Computed values

crystal; symmetry; case; functional; remark; result; measured
cubic Tc1 V1(110); Pm-3m, no. 221; 6.3 Å thick film; HSE12s; doubtful: it includes the strain energy of another functional's geometry; surface energy 3.61 J/m²; -
rhombohedral Bi2Se3; R-3m; Ta substituting for Bi, 1 in 14; HSE; doubtful: the moment doesn't fit the electron count, so bands are partly filled on this k-mesh; "calculated widest band gap in the vicinity of the Fermi level 1.032 eV; calculated energy gap between occupied and unoccupied states 0.000 eV; net spin magnetic moment per cell 1.5 μB; largest local magnetic moment (spin contribution) 0.814 μB"; undoped Bi2Se3 (tetradymite, R-3m): band gap = 0.27 eV (298 K)